Simulation summary

Q: What does r²SCAN + spin-orbit coupling give for copper cadmium arsenide (Cu₇Cd₄As) in Pnnm (r2SCAN-relaxed structure, c < a < b)?
A: The ballistic-limit conductance per cross-sectional area, current crossing the (111) plane is 0.429 ×10¹⁵ S/m².

Q: What does r²SCAN give for intermetallic LaPdTl in P6̄2m (at the r2SCAN equilibrium geometry)?
A: The ballistic-limit conductance per cross-sectional area, current crossing the (0001) plane is 0.484 ×10¹⁵ S/m², the ballistic-limit conductance per cross-sectional area, current crossing the (101̄0) plane is 0.312 ×10¹⁵ S/m², the ballistic-limit conductance per cross-sectional area, current crossing the (112̄0) plane is 0.306 ×10¹⁵ S/m² and the ballistic-limit conductance per cross-sectional area, current crossing the (101̄1) plane is 0.476 ×10¹⁵ S/m².

Q: What does GGA-PBEsol give for Lu2Au in Pnma (r2SCAN structure, axes b < a < c)?
A: The ballistic-limit conductance per cross-sectional area, current crossing the (001) plane is 0.230 ×10¹⁵ S/m², the ballistic-limit conductance per cross-sectional area, current crossing the (100) plane is 0.219 ×10¹⁵ S/m², the ballistic-limit conductance per cross-sectional area, current crossing the (010) plane is 0.287 ×10¹⁵ S/m², the ballistic-limit conductance per cross-sectional area, current crossing the (110) plane is 0.280 ×10¹⁵ S/m², the ballistic-limit conductance per cross-sectional area, current crossing the (101) plane is 0.230 ×10¹⁵ S/m² and the ballistic-limit conductance per cross-sectional area, current crossing the (011) plane is 0.280 ×10¹⁵ S/m².

Task: estimate the GGA-PBEsol result for orthorhombic platinum monosilicide (remark: not checked against measurements; the lattice has imaginary phonons at 295 K in one or more functionals).
Answer: ballistic-limit conductance per cross-sectional area, current crossing the (001) plane 0.396 ×10¹⁵ S/m², ballistic-limit conductance per cross-sectional area, current crossing the (100) plane 0.438 ×10¹⁵ S/m², ballistic-limit conductance per cross-sectional area, current crossing the (010) plane 0.434 ×10¹⁵ S/m², ballistic-limit conductance per cross-sectional area, current crossing the (110) plane 0.438 ×10¹⁵ S/m², ballistic-limit conductance per cross-sectional area, current crossing the (101) plane 0.442 ×10¹⁵ S/m² and ballistic-limit conductance per cross-sectional area, current crossing the (011) plane 0.438 ×10¹⁵ S/m²

Task: estimate the HSE06 result for yttrium palladium sulfide (YPd₃S₄) in Pm3̄n (at the r2SCAN equilibrium geometry).
Answer: ballistic-limit conductance per cross-sectional area, current crossing the (001) plane 0.233 ×10¹⁵ S/m², ballistic-limit conductance per cross-sectional area, current crossing the (110) plane 0.260 ×10¹⁵ S/m² and ballistic-limit conductance per cross-sectional area, current crossing the (111) plane 0.276 ×10¹⁵ S/m²

Q: What does r²SCAN give for intermetallic YPdPb in P6̄2m (at the r2SCAN equilibrium geometry)?
A: The ballistic-limit conductance per cross-sectional area, current crossing the (0001) plane is 0.438 ×10¹⁵ S/m², the ballistic-limit conductance per cross-sectional area, current crossing the (101̄0) plane is 0.162 ×10¹⁵ S/m², the ballistic-limit conductance per cross-sectional area, current crossing the (112̄0) plane is 0.160 ×10¹⁵ S/m² and the ballistic-limit conductance per cross-sectional area, current crossing the (101̄1) plane is 0.393 ×10¹⁵ S/m².

Q: What does r²SCAN + spin-orbit coupling give for lutetium nickel germanide (LuNiGe) in Pnma (structure optimized with r2SCAN, axes chosen so that c > a > b)?
A: The ballistic-limit conductance per cross-sectional area, current crossing the (001) plane is 0.342 ×10¹⁵ S/m², the ballistic-limit conductance per cross-sectional area, current crossing the (100) plane is 0.408 ×10¹⁵ S/m², the ballistic-limit conductance per cross-sectional area, current crossing the (010) plane is 0.609 ×10¹⁵ S/m², the ballistic-limit conductance per cross-sectional area, current crossing the (110) plane is 0.553 ×10¹⁵ S/m², the ballistic-limit conductance per cross-sectional area, current crossing the (101) plane is 0.385 ×10¹⁵ S/m² and the ballistic-limit conductance per cross-sectional area, current crossing the (011) plane is 0.560 ×10¹⁵ S/m².

Task: estimate the r²SCAN result for intermetallic MgGa₂ in Pbam (r2SCAN-relaxed structure, c < a < b).
Answer: ballistic-limit conductance per cross-sectional area, current crossing the (001) plane 0.521 ×10¹⁵ S/m², ballistic-limit conductance per cross-sectional area, current crossing the (100) plane 0.391 ×10¹⁵ S/m², ballistic-limit conductance per cross-sectional area, current crossing the (010) plane 0.271 ×10¹⁵ S/m², ballistic-limit conductance per cross-sectional area, current crossing the (110) plane 0.382 ×10¹⁵ S/m², ballistic-limit conductance per cross-sectional area, current crossing the (101) plane 0.502 ×10¹⁵ S/m² and ballistic-limit conductance per cross-sectional area, current crossing the (011) plane 0.516 ×10¹⁵ S/m²

Q: What does LAK give for Pb in Fm-3m (remark: not checked against measurements; the lattice has imaginary phonons at 295 K in one or more functionals)?
A: The ballistic-limit conductance per cross-sectional area, current crossing the (001) plane is 0.950 ×10¹⁵ S/m², the ballistic-limit conductance per cross-sectional area, current crossing the (110) plane is 0.860 ×10¹⁵ S/m², the ballistic-limit conductance per cross-sectional area, current crossing the (111) plane is 0.907 ×10¹⁵ S/m² and the average Sharvin conductance per unit area over all plane orientations is 0.906 ×10¹⁵ S/m².

Task: estimate the r²SCAN result for K3Hg11 in Immm (r2SCAN structure, axes a < b < c).
Answer: ballistic-limit conductance per cross-sectional area, current crossing the (111) plane 0.267 ×10¹⁵ S/m²

Q: What does HSE06 give for LaNiSn in Pnma (r2SCAN structure, axes b < c < a)?
A: The ballistic-limit conductance per cross-sectional area, current crossing the (111) plane is 0.332 ×10¹⁵ S/m².

Q: What does GGA-PBEsol give for Y6Pt13Al4 in Im-3m (r2SCAN structure)?
A: The ballistic-limit conductance per cross-sectional area, current crossing the (001) plane is 0.254 ×10¹⁵ S/m², the ballistic-limit conductance per cross-sectional area, current crossing the (110) plane is 0.251 ×10¹⁵ S/m² and the ballistic-limit conductance per cross-sectional area, current crossing the (111) plane is 0.253 ×10¹⁵ S/m².

Task: estimate the LAK result for niobium(II) sulfide in P6̄m2 (remark: not checked against measurements).
Answer: ballistic-limit conductance per cross-sectional area, current crossing the (0001) plane 1.07 ×10¹⁵ S/m², ballistic-limit conductance per cross-sectional area, current crossing the (101̄0) plane 0.821 ×10¹⁵ S/m², ballistic-limit conductance per cross-sectional area, current crossing the (112̄0) plane 0.825 ×10¹⁵ S/m², ballistic-limit conductance per cross-sectional area, current crossing the (101̄1) plane 0.944 ×10¹⁵ S/m² and average Sharvin conductance per unit area over all plane orientations 0.915 ×10¹⁵ S/m²

Q: What does HSE06 give for intermetallic SrPtIn₄ in Cmcm (crystal structure from r2SCAN, cell edges a, c, b in order of increasing length)?
A: The ballistic-limit conductance per cross-sectional area, current crossing the (001) plane is 0.405 ×10¹⁵ S/m², the ballistic-limit conductance per cross-sectional area, current crossing the (100) plane is 0.496 ×10¹⁵ S/m², the ballistic-limit conductance per cross-sectional area, current crossing the (010) plane is 0.329 ×10¹⁵ S/m², the ballistic-limit conductance per cross-sectional area, current crossing the (110) plane is 0.487 ×10¹⁵ S/m², the ballistic-limit conductance per cross-sectional area, current crossing the (101) plane is 0.471 ×10¹⁵ S/m² and the ballistic-limit conductance per cross-sectional area, current crossing the (011) plane is 0.407 ×10¹⁵ S/m².

Q: What does r²SCAN give for intermetallic Ba₃Pt₄Al₄ in Cmcm (structure optimized with r2SCAN, axes chosen so that c > a > b)?
A: The ballistic-limit conductance per cross-sectional area, current crossing the (111) plane is 0.261 ×10¹⁵ S/m².

Q: What does GGA-PBEsol give for intermetallic Li₂AuIn in F4̄3m (at the r2SCAN equilibrium geometry)?
A: The ballistic-limit conductance per cross-sectional area, current crossing the (001) plane is 0.771 ×10¹⁵ S/m², the ballistic-limit conductance per cross-sectional area, current crossing the (110) plane is 0.750 ×10¹⁵ S/m² and the ballistic-limit conductance per cross-sectional area, current crossing the (111) plane is 0.766 ×10¹⁵ S/m².